Simulation summary

r2SCAN meta-GGA gives zincblende ZnS (under +6.75% shear between [110] and [001]) an E_strain of 13.93 meV per atom and a σ_shear of 3.378 GPa. DFT (PBEsol) predicts that monoclinic Na3Ag2AuF6 (C2/m) ((001) biaxial strain, ε = +1.6%) has an E_strain of 1.082 meV per atom and an average in-plane stress (tensile positive) of 0.702 GPa. CHGNet 0.3.0 (machine-learned potential) gives InTe-II (-2% uniaxial deformation along [111]) an E_strain of 0.000 meV per atom and an applied uniaxial stress (σ > 0 for tension) of 0.002 GPa. Stillinger-Weber (force field) predicts that β-HgS (F-43m) (under +3.6% shear between [110] and [001]) has an E_strain of 3.018 meV per atom and a σ_shear of 1.070 GPa. PET-OMat-S+D3(BJ) (machine-learned potential) predicts that tetragonal Al5As4Sb (I-4m2) (+1% uniaxial deformation along [001]) has an E_strain of 0.476 meV per atom and an applied uniaxial stress (σ > 0 for tension) of 0.655 GPa. WC predicts that cubic MgZn3O4 (P-43m) (-4.5% uniaxial deformation along [001]) has an E_strain of 2.870 meV per atom and an applied uniaxial stress (σ > 0 for tension) of -1.243 GPa. r2SCAN+D3(BJ) gives 2H-WSe2 ((0001) biaxial strain, ε = +2.25%) an E_strain of 14.75 meV per atom and an average in-plane stress (tensile positive) of 5.015 GPa. SCAN predicts that orthorhombic Al5As3Sb2 (Imm2) ((001) biaxial strain, ε∥ = +3%, ε⊥ = 0) has an E_strain of 19.99 meV per atom and an average in-plane stress (tensile positive) of 4.014 GPa. r2SCAN+D3(BJ) predicts that CaZnOS (P63mc) (-1.5% uniaxial strain along [11-20]) has an E_strain of 1.313 meV per atom and an applied uniaxial stress (σ > 0 for tension) of -1.659 GPa. r2SCAN meta-GGA predicts that B1 CdS (+1.5% uniaxial deformation along [001]) has an E_strain of 1.410 meV per atom and an applied uniaxial stress (σ > 0 for tension) of 1.453 GPa. PET-MAD-S 1.6 (machine-learned potential) predicts that monoclinic BaCF (C2/m) ((001) biaxial strain, ε = +1.2%) has an E_strain of 1.616 meV per atom and an average in-plane stress (tensile positive) of 0.945 GPa. SevenNet-l3i5 (machine-learned potential) predicts that RuTiAl (I4mm) (+4.5% shear strain between [110] and [001]) has an E_strain of 3.620 meV per atom and a σ_shear of 1.921 GPa. r2SCAN meta-GGA gives chalcopyrite ZnGeP2 (I-42d) (under +3.38% shear between [100] and [001]) an E_strain of 5.051 meV per atom and a σ_shear of 2.407 GPa. bond-order (force field) gives trigonal Cd3Se2Te (P3m1) ((0001) biaxial strain, ε = -1.5%) an E_strain of 3.403 meV per atom and an average in-plane stress (tensile positive) of -1.258 GPa. DFT (PBEsol) predicts that tetragonal CdSiN2 (I-42d) ((001) biaxial strain, ε = -1.5%) has an E_strain of 3.695 meV per atom and an average in-plane stress (tensile positive) of -3.372 GPa. rVV10 predicts that monoclinic YLu2F3Br6 (C2/m) (+0.5% uniaxial deformation along [001]) has an E_strain of 0.077 meV per atom and an applied uniaxial stress (σ > 0 for tension) of 0.178 GPa.